| Formula | Symmetry | System | Functional | Remark | Result |
|---|---|---|---|---|---|
| monoclinic HfO2 | - | interstitial Cu (Cu_i), in the lowest form on its migration path | GGA-PBEsol | a rival form or path lies close; not checked against measurements | relaxation volume of the defect with charge +2, electron chemical potential at the VBM 6.2 Å³; ΔV_rel (q = +2, EF = EC) 9.2 Å³ |
| 3C-SiC | F-43m | interstitial Sn, in the lowest form on its migration path | HSE06 hybrid DFT | a rival form or path lies close; not checked against measurements | relaxation volume of the defect with charge +4, electron chemical potential at the VBM 19.0 Å³; ΔV_rel (q = +4, EF = EC) 17.4 Å³ |